Calculated properties

[r2SCAN] B6O18ScSr6Y [No. 148], T = 600 K: κL along a in a single 100 nm grain = 1.0 W/(m·K), κL ∥ b (within one 100 nm grain) = 1.0 W/(m·K), lattice contribution to the thermal conductivity along c within one grain of size 100 nm = 1.2 W/(m·K)
[r2SCAN] FeGa2S4 [I-42m], at 300 K: κL along a in a single 100 nm grain = 8.1 W/(m·K), κL ∥ b (within one 100 nm grain) = 8.1 W/(m·K), lattice contribution to the thermal conductivity along c within one grain of size 100 nm = 5.5 W/(m·K)